Simulation summary

Compound  Space group  Functional  Volume [Å³/atom]
Mg3Zn2Se2Te3  Imm2  PET-OMat-S (machine-learned potential)  29.7